Computed values

At the r²SCAN+U+rVV10 level, Hg3CrSe2F6 (space group P-3m1) shows a calculated band-gap energy of 1.01 eV.

According to r²SCAN+U, MnOF (space group P41212) has a modulus of the oxygen nuclear quadrupole coupling e²Qq/h of 6.99 MHz, a highest nuclear quadrupole resonance frequency of oxygen of 2.09 MHz, an electric field gradient (EFG) Vzz at fluorine nuclei of 8.58 ×10²¹ V/m² and a (Vxx − Vyy)/Vzz at the F site of 0.90.

According to r²SCAN+rVV10, C5H4CoNO3P (space group P21/c) has an E_VBM − E_VBM(opposite spin) of 0.07 eV and an opposite-spin conduction band edge above the CBM of 0.13 eV.

According to r2SCAN, Sr2NiPdGa4 (space group Amm2) has an interband imaginary permittivity ε″ at 3 eV of 11 and an interband imaginary permittivity ε″ at 5 eV of 4.9.

At the r2SCAN level, SrCu3Si2 (space group C2/m) shows an E_form of -0.28 eV per atom.

At the r²SCAN+rVV10 level, ordered CaBr1.5Cl0.5 (space group C2/m) shows a hole band mass in a direction inclined at 20° to [001] of 0.91 m₀, a mh* (∥ b) of 2.6 m₀ and a hole effective mass at 20° from the normal to the bc plane of 3.1 m₀.

According to r²SCAN+rVV10, Rb2MgHf2Se6 (space group C2/m) has an electron effective mass along a of 0.53 m₀, an electron effective mass along [010] of 0.61 m₀ and a conduction-band effective mass normal to the (001) plane of 2.5 m₀.

At the HSE06 level, C28H24Co2N6O12 (space group P-1) shows a calculated band-gap energy of 3.61 eV.

At the r2SCAN level, Y2Pd3Ga5 (space group Cmc21) shows a per-atom electron population of the occupied Ga(4p) states of 2.1 and a gallium 4p band centre (filled states only, Fermi level at zero) of -3.02 eV.

At the r2SCAN level, Y2Zr (space group C2/m) shows a minimum Zr–Zr interatomic distance of 3.15 Å, a minimum Y–Y interatomic distance of 3.25 Å and a minimum yttrium–zirconium bond distance d_min of 3.31 Å.

At the r²SCAN+rVV10 level, Sr2GaSbSe5 (space group Cmc21) shows an effective mass of electrons of 0.25 m₀.

According to GW (G0W0 from r²SCAN), wolframite-type magnesium tungstate (space group P2/c) has a calculated band-gap energy of 5.41 eV. In experiments on MgWO4 (P2/c), the band gap is 4.06 eV (wolframite, direct, optical absorption).